Simulation summary

CdTe was studied in PBE, where its ΔE$_{f}$ equals -0.45 eV per atom. As measured, it has a formation enthalpy of -92 kJ/mol (298 K).
Within r2SCAN, rock-salt ScBi in Fm-3m (remark: doubtful: it includes the strain energy of another functional's geometry) is found to have a ΔE$_{f}$ of -0.86 eV per atom.